Computed values

ordered Ga0.25Al0.75As0.625Sb0.375 [Cm, No. 8], neutral antimony-site vacancy (site 1 of 3), 48-atom cell, from the pure elements by HSE06 (remark: doubtful: it includes the strain energy of another functional's geometry) → formation energy 3.48 eV
TaTiSr2O6 [Fm-3m, No. 225], neutral titanium-site vacancy, 40-atom cell, from the pure elements by r2SCAN+SOC → formation energy 4.95 eV
AlCoMo3Nb3 [R3, No. 146], neutral cobalt-site vacancy, 32-atom cell, from the pure elements by r²SCAN → formation energy 3.00 eV
Zn4Cd2S3Te3 [P3m1, No. 156], neutral sulfur-site vacancy (next to 1 Cd and 3 Zn), 48-atom cell, from the pure elements by HSE06 (remark: doubtful: it includes the strain energy of another functional's geometry) → formation energy 3.10 eV
Sn3Pd4ScBa2 [P-4m2, No. 115], neutral scandium-on-palladium antisite (site 3 of 3), 30-atom cell, from the pure elements by r2SCAN+SOC (remark: doubtful: it includes the strain energy of another functional's geometry) → formation energy 2.07 eV
Li3TaO4 [I-43m], neutral O vacancy (next to 3 Li and 3 Ta), 32-atom cell, from the pure elements by SevenNet-l3i5 (machine-learned potential) → formation energy 6.25 eV
MoVTi6C4 [R3m, No. 160], neutral carbon-site vacancy (next to 1 Mo, 4 Ti and 1 V), 24-atom cell, from the pure elements by PET-OMat-S (machine-learned potential) → formation energy 2.49 eV
InRh4Sr2As3 [P-4m2, No. 115], neutral rhodium-site vacancy (site 2 of 3), 30-atom cell, from the pure elements by PET-OMat-S (machine-learned potential) → formation energy 1.16 eV
Tl2ScRbI6 [R3, No. 146], neutral rubidium-on-thallium antisite (site 1 of 2), 30-atom cell, from the pure elements by HSE06 (remark: doubtful: it includes the strain energy of another functional's geometry) → formation energy -1.77 eV
GaZn2Rh [P6_3/mmc, No. 194], neutral interstitial carbon, 32-atom cell, from the pure elements by HSE06 (remark: doubtful: it includes the strain energy of another functional's geometry) → formation energy 1.98 eV
ordered In0.875Ga0.125Sb [Pmm2, No. 25], neutral antimony-site vacancy (site 2 of 6), 32-atom cell, from the pure elements by SevenNet-0 (machine-learned potential) → formation energy 1.41 eV
MoZr2B6 [P6/mmm, No. 191], neutral boron-site vacancy, 27-atom cell, from the pure elements by LAK (remark: doubtful: it includes the strain energy of another functional's geometry) → formation energy 1.77 eV
Ir3Ni5Si8 [Cm], neutral Ir vacancy (6-fold site), 32-atom cell, from the pure elements by LDA (remark: doubtful: it includes the strain energy of another functional's geometry) → formation energy 2.58 eV
La6Ge3I5 [P-1], neutral La vacancy (next to 4 Ge and 2 I), 28-atom cell, from the pure elements by HSE06 (remark: doubtful: it includes the strain energy of another functional's geometry) → formation energy 4.98 eV
Y3MoC3 [Cmcm], neutral C vacancy (site 2 of 2), 28-atom cell, from the pure elements by r2SCAN+SOC (remark: doubtful: it includes the strain energy of another functional's geometry) → formation energy 1.77 eV
Al6Cu3Ni2Co [Cmmm, No. 65], neutral nickel-on-copper antisite (next to 8 Al, 3 Cu and 3 Ni), 24-atom cell, from the pure elements by MS-PBEl (remark: doubtful: it includes the strain energy of another functional's geometry) → formation energy -0.85 eV